Calculated properties

[HSE06 on r2SCAN geometries] reduced-density amorphous InGaZnO₄ (ρ = 4.75 g cm⁻³), O atom (bonded to 2 In and 1 Ga; 3.31 Å from the defect) at interstitial H (charge +1; as a hydroxyl; nearest metals Zn at 2.6 Å, Zn at 2.6 Å and In at 3.1 Å) (remark: such values missed their lab check; a learned potential made the glass): quadrupole coupling C_Q of ¹⁷O = 4.45 MHz